DFT results

Compound  System  Method  Remark  Result
amorphous multicomponent oxide with In, Ga and Zn cations in a mole ratio of 3:1:1  O atom (bonded to 2 In and 1 Ga; 3.55 Å from the defect) at an O vacancy holding one H (charge -1; as H on metal; the missing O was bonded to 2 In and 2 Zn; nearest metals Ga at 1.6 Å, In at 1.6 Å, Zn at 2.1 Å, Ga at 3.2 Å and Zn at 3.4 Å)  HSE06 on r2SCAN geometries  such values missed their lab check; a learned potential made the glass; it may ionize in a larger cell; metals trap two of the electrons, and in HSE06 such forms are almost never as stable as charge +1  quadrupole coupling C_Q of ¹⁷O 5.56 MHz
amorphous multicomponent oxide with In, Ga and Zn cations in a mole ratio of 1:1:4  O atom (neighbours Ga at 1.90 Å (which has 4 O), Zn at 2.02 Å (5 O), Zn at 2.07 Å (4 O), Zn at 2.10 Å (5 O); 3.96 Å from the defect) at an O vacancy (charge 0; the missing O was bonded to 1 In, 1 Ga and 1 Zn; nearest metals Ga at 1.4 Å, Zn at 1.5 Å, In at 2.8 Å, Ga at 3.3 Å and Zn at 3.5 Å)  HSE06 on r2SCAN geometries  such values missed their lab check; a learned potential made the glass  quadrupole coupling C_Q of ¹⁷O 2.06 MHz; field-gradient asymmetry η 0.70
amorphous multicomponent oxide with In, Ga and Zn cations in a mole ratio of 3:2:1  O atom (bonded to 3 Ga at 1.86 to 1.88 Å), pristine structure from quench run 2  r2SCAN with semicore states  such values missed their lab check; a learned potential made the glass  quadrupole coupling C_Q of ¹⁷O 4.19 MHz
low-density non-crystalline InGaZnO4 (mass density 5.53 g/cm³)  O atom (bonded to 1 In and 2 Ga; 3.15 Å from the defect) at an O vacancy (charge +2; the missing O was bonded to 2 In and 1 Ga; nearest metals In at 2.5 Å, Ga at 3.0 Å, In at 3.0 Å, Zn at 3.1 Å and In at 3.3 Å)  r2SCAN  such values missed their lab check; a learned potential made the glass; the sign means little, as η is near 1  quadrupole coupling C_Q of ¹⁷O 4.32 MHz; field-gradient asymmetry η 0.93
amorphous multicomponent oxide with In, Ga and Zn cations in a mole ratio of 5:1:6  O atom (bonded to 2 In and 2 Zn; 2.30 Å from the defect) at an O vacancy holding one H (charge -1; as H on metal; the missing O was bonded to 2 In and 2 Zn; nearest metals In at 1.6 Å, In at 1.9 Å, In at 2.5 Å, Zn at 2.5 Å and Zn at 2.8 Å)  r2SCAN  such values missed their lab check; a learned potential made the glass; it may ionize in a larger cell; metals trap two of the electrons, and in HSE06 such forms are almost never as stable as charge +1; includes a lasting rearrangement of the glass  quadrupole coupling C_Q of ¹⁷O 3.19 MHz; field-gradient asymmetry η 0.50
amorphous multicomponent oxide with In, Ga and Zn cations in a mole ratio of 1:3:2  O atom (bonded to 1 In and 2 Ga at 1.80 to 2.21 Å), pristine structure from quench run 2  r2SCAN with semicore states  such values missed their lab check; a learned potential made the glass  quadrupole coupling C_Q of ¹⁷O 5.54 MHz
amorphous multicomponent oxide with In, Ga and Zn cations in a mole ratio of 1:2:1  O atom (bonded to 3 Ga; 3.87 Å from the defect) at an O vacancy (charge +2; the missing O was bonded to 3 In; nearest metals In at 2.3 Å, In at 2.5 Å, In at 2.7 Å, Ga at 3.3 Å and Ga at 3.9 Å)  HSE06 on r2SCAN geometries  such values missed their lab check; a learned potential made the glass  quadrupole coupling C_Q of ¹⁷O 5.99 MHz
amorphous multicomponent oxide with In, Ga and Zn cations in a mole ratio of 10:1:1  O atom (bonded to 2 In and 1 Ga at 1.80 to 2.22 Å), pristine structure from quench run 4  r2SCAN  such values missed their lab check; a learned potential made the glass; the sign means little, as η is near 1  quadrupole coupling C_Q of ¹⁷O 3.38 MHz; field-gradient asymmetry η 0.96
amorphous In-Zn-O with In:Zn = 1:3  O atom (bonded to 2 In and 2 Zn; 3.91 Å from the defect) at interstitial H (charge -1; as a hydroxyl; nearest metals Zn at 2.4 Å, Zn at 2.5 Å, Zn at 2.6 Å, Zn at 2.6 Å and Zn at 2.7 Å)  HSE06 on r2SCAN geometries  such values missed their lab check; a learned potential made the glass; it may ionize in a larger cell; metals trap two of the electrons, and in HSE06 such forms are almost never as stable as charge +1  quadrupole coupling C_Q of ¹⁷O -1.99 MHz
amorphous multicomponent oxide with In, Ga and Zn cations in a mole ratio of 2:3:1  O atom (bonded to 2 In and 1 Ga; 3.43 Å from the defect) at interstitial H (charge -1; as a hydroxyl; nearest metals Zn at 2.5 Å, Ga at 2.6 Å, In at 2.8 Å, In at 2.9 Å and In at 3.0 Å)  LAK on r2SCAN geometries  such values missed their lab check; a learned potential made the glass; metals trap two of the electrons, and in HSE06 such forms are almost never as stable as charge +1; includes a lasting rearrangement of the glass  quadrupole coupling C_Q of ¹⁷O 4.54 MHz
amorphous multicomponent oxide with In, Ga and Zn cations in a mole ratio of 1:3:6  O atom (bonded to 1 In, 1 Ga and 1 Zn at 1.80 to 2.02 Å), pristine structure from quench run 3  r2SCAN with semicore states  such values missed their lab check; a learned potential made the glass  quadrupole coupling C_Q of ¹⁷O 4.17 MHz
amorphous In-Ga oxide (In:Ga = 1:1)  O atom (bonded to 1 In and 2 Ga at 1.84 to 2.12 Å), defect-free, quenched sample 1  LAK on r2SCAN geometries  such values missed their lab check; a learned potential made the glass  quadrupole coupling C_Q of ¹⁷O 3.42 MHz
amorphous In-Ga-O with In:Ga = 3:1  O atom (bonded to 2 In and 1 Ga; 3.96 Å from the defect) at an O vacancy (charge +2; the missing O was bonded to 3 In; nearest metals In at 2.3 Å, In at 2.4 Å, In at 2.5 Å, In at 2.8 Å and Ga at 3.7 Å)  r2SCAN  such values missed their lab check; a learned potential made the glass  quadrupole coupling C_Q of ¹⁷O 4.06 MHz; field-gradient asymmetry η 0.23
amorphous In-Ga-Zn oxide (In:Ga:Zn = 4:2:3)  O atom (bonded to 1 In and 2 Ga; 2.58 Å from the defect) at interstitial H (charge -1; as H on metal; nearest metals In at 1.9 Å, Ga at 2.0 Å, Ga at 2.1 Å, Ga at 2.8 Å and Zn at 3.4 Å)  r2SCAN  such values missed their lab check; a learned potential made the glass; usually not the lowest form at this charge  quadrupole coupling C_Q of ¹⁷O 4.77 MHz; field-gradient asymmetry η 0.46
amorphous In-Zn-O with In:Zn = 1:1  O atom (bonded to 1 In and 3 Zn at 1.95 to 2.28 Å), pristine structure from quench run 4  HSE06 on r2SCAN geometries  such values missed their lab check; a learned potential made the glass  quadrupole coupling C_Q of ¹⁷O -2.34 MHz
a-Ga2O3  O atom (bonded to 3 Ga at 1.86 to 1.96 Å) (the lower in coupling of 2 such), pristine structure from quench run 3  HSE06 on r2SCAN geometries  such values missed their lab check; a learned potential made the glass  quadrupole coupling C_Q of ¹⁷O 5.15 MHz
amorphous In-Zn oxide (In:Zn = 1:2)  O atom (of a hydroxyl; neighbours Zn at 2.07 Å (which has 4 O), In at 2.16 Å (5 O), In at 2.20 Å (6 O); H at 0.966 Å; 0.97 Å from the defect) at interstitial H (charge +1; as a hydroxyl; nearest metals Zn at 2.5 Å, Zn at 2.6 Å, In at 2.6 Å, In at 2.6 Å and Zn at 2.8 Å)  r2SCAN  such values missed their lab check; a learned potential made the glass  quadrupole coupling C_Q of ¹⁷O -6.76 MHz; field-gradient asymmetry η 0.27
amorphous multicomponent oxide with In, Ga and Zn cations in a mole ratio of 2:2:1  O atom (bonded to 2 In and 1 Zn; 2.92 Å from the defect) at interstitial H (charge -1; as a hydroxyl; nearest metals Zn at 2.6 Å, In at 2.7 Å, In at 2.8 Å, In at 3.0 Å and Ga at 3.2 Å)  r2SCAN  such values missed their lab check; a learned potential made the glass; metals trap two of the electrons, and in HSE06 such forms are almost never as stable as charge +1; includes a lasting rearrangement of the glass  quadrupole coupling C_Q of ¹⁷O 5.24 MHz; field-gradient asymmetry η 0.24
amorphous Ga-Zn-O with Ga:Zn = 2:1  O atom (bonded to 2 Ga and 1 Zn; 3.49 Å from the defect) at interstitial H (charge -1; as a hydroxyl; nearest metals Ga at 2.5 Å, Ga at 2.5 Å, Zn at 2.9 Å, Ga at 3.0 Å and Ga at 3.2 Å)  LAK on r2SCAN geometries  such values missed their lab check; a learned potential made the glass; metals trap two of the electrons, and in HSE06 such forms are almost never as stable as charge +1; includes a lasting rearrangement of the glass  quadrupole coupling C_Q of ¹⁷O 4.36 MHz
amorphous multicomponent oxide with In, Ga and Zn cations in a mole ratio of 3:1:2  O atom (bonded to 2 In and 2 Zn; 3.85 Å from the defect) at an O vacancy (charge +2; the missing O was bonded to 3 In; nearest metals In at 2.1 Å, In at 2.2 Å, In at 2.6 Å, In at 2.7 Å and Zn at 3.6 Å)  r2SCAN  such values missed their lab check; a learned potential made the glass; the sign means little, as η is near 1  quadrupole coupling C_Q of ¹⁷O 1.97 MHz; field-gradient asymmetry η 0.92
a-In2O3  O atom (bonded to 4 In; 3.17 Å from the defect) (the lower in coupling of 2 such) at an O vacancy (charge +2; the missing O was bonded to 3 In; nearest metals In at 2.2 Å, In at 2.4 Å, In at 2.6 Å, In at 3.2 Å and In at 3.6 Å)  r2SCAN  such values missed their lab check; a learned potential made the glass  quadrupole coupling C_Q of ¹⁷O -3.24 MHz; field-gradient asymmetry η 0.73